Computed values

Task: estimate the GGA-PBEsol result for RbK3Tl2I6 (C2).
Answer: hole effective mass m_h* harmonically averaged over directions 0.851 m0, arithmetic mean of the Voigt and Reuss shear moduli 6.08 GPa, Hill-averaged Young's modulus 15.88 GPa, highest Gamma-point phonon wavenumber of the calculated cell 118.6 1/cm, alloy formation enthalpy from the Immm parent compounds K2TlI3 and Rb2TlI3 0.683 meV per atom and Poisson's ratio ν_H in the Hill approximation 0.307

Q: What does GGA-PBEsol give for Sn3Ge4C (P3m1) (+1% uniaxial strain along [0001])?
A: The E(ε) − E(0) is 1.060 meV per atom and the stress along the uniaxial loading direction (positive for tension) is 1.339 GPa.

Q: What does GGA-PBEsol give for HfNb3CN2 (Imm2)?
A: The lowest zone-centre optic mode frequency (negative when imaginary) is 141.6 1/cm, the EPC constant λ is 0.612 and the electronic mean free path ℓ at 300 K is 4.048 nm.

Task: estimate the GGA-PBEsol result for SnSi3 (Cmcm).
Answer: mean atomic volume 23 Å³/atom